Calculations on the (0001) face of ScRh₄In₄ in R-3m, no. 166 with RPBE yield a RPBE adsorption energy of H of -0.19 eV, a CH₃ adsorption energy (RPBE) of 0.94 eV and a DFT-RPBE adsorption energy of atomic hydrogen minus that of CH₃ of -1.13 eV.
Calculations on ThTeF₂ in Pmmn, no. 59 with an optimally tuned hybrid with spin-orbit coupling yield a computed band gap of 2.2 eV.
With r2SCAN (on a learned potential's structures, which DFT didn't relax again where its forces were small, with any size correction from that potential's own relaxations), we obtain for chalcopyrite MgSiAs2 in I-42d (ion: Mg, by: vacancy, directions: 3) a 3D percolation barrier for vacancy-mediated Mg migration of 0.53 eV.
Calculations on GaN: GaN with 1 O added, and 1 Ga and 1 N removed, in charge state −1, structure f344ca with PBEsol yield an energy relative to the starting structure of 0.90 eV.
Calculations on UTiO₅ in P222₁, no. 17 with r2SCAN+rVV10 yield a density ρ of 6.56 g/cm^3, a decomposition energy ΔEd (compound minus competing phases) of 121 meV atom⁻¹ and an E_coh of 6.79 eV atom⁻¹.
Calculations on Ba₂Pd₂In in C2/c, no. 15 (compare: mixture) with GGA-PBEsol yield a DFT energy gap at the PBEsol level of 0.00 eV.
Calculations on the (110) face of LiMgPtSn in F-43m, no. 216 with r²SCAN yield a vacuum work function of 3.3 eV.
With r²SCAN, we obtain for the (111) face of W₃B in Cmcm, no. 63 a specific surface energy of 3.1 J m-2.
With r2SCAN, we obtain for BAs, doped with 10^18.63 cm⁻³ Be, grown at 900 °C with anion share 1 a decimal logarithm of the hole number density per cubic centimetre of 18.63, an acceptor ionization energy EA of 0.0464 eV, a base-10 logarithm of the equilibrium solubility in cm⁻³ of 19.52 and a chemical-potential supersaturation of -0.408 eV.
With PBE hop and exchange barriers with kinetic Monte Carlo, we obtain for Au on Pd(100) at −2% strain, at 310 K and 0.2 ML/s an atoms entering the seed layer via the exchange mechanism of 0.0 %.
Calculations on TlTi₆S₈ in P-3, no. 147 with r²SCAN yield a volume of 18 Å^3/atom.
Measurements on InPO4 (Cmcm) find a band gap of 4.5 eV (orthorhombic). With HSE, we obtain for CrVO4-type InPO₄ in Cmcm, no. 63 a computed band gap of 4.5 eV.
With HSE, we obtain for RaSeS in P4/mmm, no. 123 a computed minimum vertical gap between the valence and conduction bands of 2.36 eV.
Calculations on Be₂PO₃(BO₃) in P2₁, no. 4 with r²SCAN yield a density ρ of 2.24 g/cm^3, a decomposition energy ΔEd (compound minus competing phases) of 0 meV atom⁻¹ and an E_coh of 6.12 eV atom⁻¹.
With r2SCAN, we obtain for CdTe with a ZnTe content of 25% and lithium doping of 10^20.6 cm⁻³, for a growth temperature of 1000 °C and an anion share of 1 a decimal logarithm of the hole number density per cubic centimetre of 20.32, an acceptor ionization energy EA of 0.0485 eV, a base-10 logarithm of the equilibrium solubility in cm⁻³ of 21.20 and a chemical-potential supersaturation of -0.115 eV.
With r²SCAN, we obtain for the (112) face of ZrPd₂ in I4/mmm, no. 139 a specific surface energy of 1.7 J m-2.